Computed values

formula  space group  method  E<sub>form</sub> [eV/atom]
Y<sub>2</sub>PS  R-3m  r2SCAN  -2.14
ScAl3N4  Amm2  r2SCAN  -1.57